amorphous InGaZnO4, O atom (bonded to 2 In, 1 Ga and 1 Zn; to 2 In and 1 Zn without the defect; 2.42 Å from the defect) at an O vacancy (charge +2; the missing O was bonded to 1 In, 1 Ga and 2 Zn; nearest metals Ga at 2.0 Å, Zn at 2.1 Å, Zn at 2.2 Å, In at 2.4 Å and Ga at 3.5 Å) by LAK on r2SCAN geometries (remark: such values missed their lab check; a learned potential made the glass) → NQCC C_Q for ¹⁷O 2.76 MHz